Calculated properties

[r2SCAN+D3(BJ)] monoclinic As3PSe6 in Cm, monoclinic: electron effective mass = 0.17 m_0
[LAK] monoclinic Mg6Se5Te in C2/m, monoclinic (remark: doubtful): electron effective mass = 0.29 m_0
[r2SCAN+rVV10] monoclinic F4MoO4W in C2/m, monoclinic (remark: doubtful): electron effective mass = 0.85 m_0
[EV93] anti-Ruddlesden–Popper As2Ca4O in I4/mmm, tetragonal: electron effective mass = 0.30 m_0
[r2SCAN] BaCaBiBr in R-3m: electron effective mass = 0.67 m_0
[LDA] orthorhombic BaO4SnSr in Cmc2_1, orthorhombic: electron effective mass = 0.40 m_0
[r2SCAN] trigonal GaO3Si in P-31m, trigonal: electron effective mass = 0.39 m_0
[r2SCAN] Cd3Hg2Se2S3 in Imm2: electron effective mass = 0.06 m_0
[r2SCAN] trigonal CaO6SnTe in P312, trigonal: electron effective mass = 0.43 m_0
[PBEsol] orthorhombic Cs2MgSn in Cmcm, orthorhombic: electron effective mass = 0.45 m_0
[HSEsol] orthorhombic Br4Fr5I in Immm, orthorhombic: electron effective mass = 0.34 m_0
[r2SCAN] monoclinic Pb3S2Te in C2/c, monoclinic (remark: doubtful): electron effective mass = 0.17 m_0
[PBEsol+D3(BJ)] monoclinic Mg3SSe4Zn2 in C2, monoclinic: electron effective mass = 0.16 m_0
[AM05] monoclinic GaO7ScSi2 in C2, monoclinic: electron effective mass = 0.68 m_0
[LDA] orthorhombic Cd4HgS3Se2 in Imm2, orthorhombic: electron effective mass = 0.05 m_0
[r2SCAN] monoclinic Bi3SbSe6 in P2_1/m, monoclinic: electron effective mass = 0.21 m_0
[r2SCAN] monoclinic As5In6P in Cm, monoclinic (remark: doubtful: the gap is so narrow that the bands may be inverted): electron effective mass = 0.02 m_0
[HSE06] monoclinic F8Ge2Sn in C2/m, monoclinic: electron effective mass = 1.19 m_0
[r2SCAN] rhombohedral B2InO6Tl in R-3, rhombohedral: electron effective mass = 0.46 m_0
[PBEsol] Be6CdHgS8 in F-43m: electron effective mass = 0.22 m_0
[r2SCAN] tetragonal CdSSe4Zn4 in I-4m2, tetragonal: electron effective mass = 0.13 m_0
[PBEsol] monoclinic O8ScTa2Y in P2, monoclinic (remark: doubtful): electron effective mass = 1.75 m_0
[LDA] hexagonal molybdenum ditelluride in P-6m2, hexagonal, nanosheet, 2 layers: electron effective mass = 0.58 m_0
[r2SCAN+rVV10] monoclinic AgCr2CuS6Sb in C2, monoclinic (remark: doubtful): electron effective mass = 2.32 m_0